{"compound": "single Co adatom on the Mo_0.75Sn_0.25 top layer of Mo(110)", "method": "r2SCAN+rVV10", "remark": "the added element's arrangement is assumed", "distance to the nearest Mo atom (at its lowest site) [Å]": 2.47, "height above the clean surface's outermost atom (at its lowest site) [Å]": 1.22, "Bader charge (at its lowest site) [e]": -0.16, "magnitude of its Hirshfeld spin moment (at its lowest site) [μB]": 2.03}